Calculated properties

We ran OFR2 on a neutral Sb vacancy defect in tetragonal Ni9Si2Sb [P4/mmm, no. 123] (relative to the pure elements, supercell of 48 atoms) (remark: doubtful: it includes the strain energy of another functional's geometry) and found that its formation energy is 1.96 eV.

We ran DFT-PBEsol on a neutral P-on-As antisite (site 3 of 4) in In7PAs4Sb2 [P1] (28-atom cell, from the pure elements) and found that its formation energy is 0.04 eV.